Computed values

Pt (111), bare, reaction aniline → C6H6N* + H* (by C-H scission), supercell area 1.07 nm², p_gas = 10 Pa by transition-state theory on rev-vdW-DF2//r2SCAN+rVV10 (remark: this method missed its lab check on sticking probabilities; its electronic state is in doubt; with estimated vibrations) => log k (base 10, k in s⁻¹) for the surface reaction from the adsorbed state at 250 °C -0.1
amorphous InGaZnO4 (cooled at 270 K/ps), In atom (neighbours O at 2.03, 2.18, 2.19, 2.20, 2.23 and 2.28 Å; nearest metal Ga at 3.11 Å; 4.41 Å from the defect) at an O vacancy holding one H (charge 0; as H on metal; the missing O was bonded to 2 In and 1 Ga; nearest metals In at 2.0 Å, Zn at 2.2 Å, Zn at 2.6 Å, Zn at 2.7 Å and Ga at 2.9 Å) by LAK on r2SCAN geometries (remark: a learned potential made the glass; it may ionize in a larger cell) => Ns↑ − Ns↓ in the atom's PAW sphere 0.003 electrons, spin-up minus spin-down p occupancy of the atom's PAW sphere 0.002 electrons, atomic d spin population ρd within the PAW radius 0.000 electrons
M-phase (P21/c) ZrO2 (-111) film with 3 layers of metal ions and vacuum on both sides, double-sided H2O adsorption, 4 per side per 44 Å² cell by r2SCAN+rVV10 (remark: not checked against measurements; some molecules are loosely bound and turn easily; sensitive to the arrangement of H) => average bond length of 2-fold cation-coordinated OH at the termination with the higher vacuum level 2.24 Å, ⟨q_Bader⟩ for OH coordinated by 2 cations on the higher-E_vac surface -0.71 e, mean Bader charge of H2O bound to no cations (at the face with the higher vacuum level) -0.01 e, average bond length of H2O bonded to 1 cation on the surface with the higher vacuum level 2.34 Å, average Bader charge of H2O bonded to 1 cation on the surface with the higher vacuum level 0.00 e
interstitial C at the Σ3 (112)[1-10] symmetric tilt grain boundary in L12 Al3Sc, most favorable segregation site, 1 solute per 1.64 nm² by r²SCAN => distance from the C solute to the nearest Al atom 1.98 Å, distance from the C solute to the nearest Sc atom 2.18 Å, V_Voronoi of the C solute 9.9 Å³
In3AlAs4 (P-43m, No. 215), Fe incorporated on the In sublattice (Fe(In)), chemically ordered alloy by HSE06 (remark: this method missed its lab check) => highest stable charge state 0.00 e, lowest stable defect charge state -1 e
the aqueous equilibrium [FeF2(H2O)4] + F⁻ ⇌ [FeF3(H2O)3]⁻ + H2O by PBE0-D3(BJ)/SMD//B3LYP-D4 with 12 explicit outer waters (remark: the same calculation in ωB97M-V/SMD missed its lab check; the method's mean absolute error on like measurements is 2.2 log units) => common logarithm of the equilibrium binding constant at 25 °C -1.4
orthorhombic Hf0.5Zr0.5O2 capacitor with W(001) electrodes and 6.0 excess oxygen atoms per nm², O atom (bonded to 2 Hf at 2.06 to 2.21 Å and 2 Zr at 2.22 to 2.66 Å; 2.1 Å from the defect's centre; 4.0 Å into the orthorhombic Hf0.5Zr0.5O2 from the electrode's outer plane that the polarization points away from) at an O vacancy (3.9 Å into the orthorhombic Hf0.5Zr0.5O2 from the electrode's outer plane that the polarization points away from) in a stack by PBEsol ΔSCF on r2SCAN geometries (remark: atoms' shifts narrowly missed their lab check; one small model of the interface; the stack has a lower, rebuilt form; includes a wider rearrangement of the stack; the shift's zero is unsure by a few tenths of an eV) => core-level O 1s binding-energy shift (relative to the mean line 3 to 5.5 Å from the metal in the orthorhombic Hf0.5Zr0.5O2 without the defect) 0.15 eV, initial-state part of the O 1s shift (relative to the mean line 3 to 5.5 Å from the metal in the orthorhombic Hf0.5Zr0.5O2 without the defect) 0.21 eV, final-state (screening) part of the O 1s shift (relative to the mean line 3 to 5.5 Å from the metal in the orthorhombic Hf0.5Zr0.5O2 without the defect) -0.06 eV
NH2- and NH-terminated a-Si3N4 (rearranged structure), one impact of a neutral 35 eV Ar atom, incident along the normal, aimed at a point 0.1 Å from the middle of the widest gap between the top atoms, on a line that passes 1.87 Å from H 2.1 Å below the top and 0.54 Å from N 3.1 Å below the top, slab at 0 K by r2SCAN molecular dynamics (remark: the total energy wasn't well conserved; the slab is thin for this impact; one trajectory, not a mean; a learned potential made the glass) => kinetic energy of the retained atoms at the end of the 329 fs run 8.55 eV, rise in the system's potential energy when the run ends at 329 fs 9.26 eV, energy dissipated by the damping representing the surrounding solid by the end of the 329 fs run 18.58 eV